First-principles data

Within r²SCAN+rVV10, a surface Ga atom (bonded to 5 O, and to Cl of the adsorbate; 1.7 Å below the adsorbate-free surface's top heavy atom) beside reacted HCl (split into Cl (on Ga) and H (on O)) on hydroxyl-covered β-Ga2O3(010) slab with 5.8 terminal and 5.8 bridging OH per nm² of surface (coverage 0.73 per nm²) (remark: other products may be lower) is found to have a d_min(Ga–O) of 1.91 Å, a maximum bond distance r_max(Ga–O) of 2.12 Å and a gallium–chlorine bond distance to the adsorbate of 2.45 Å.